DFT results

Formula; Symmetry; Case; Functional; Electronic density of states near the Fermi level (within about 0.4 eV) [states/eV per atom]; Spin polarisation of the electronic states near the Fermi level [%]; Total spin moment per cell [Bohr magnetons]; Largest atomic spin magnetic moment [Bohr magnetons]
Ir2DySi2; I4/mmm; Vac_Ir^{0} defect, 25-atom cell; TASK; 0.612; -51.44; 24.8; 4.739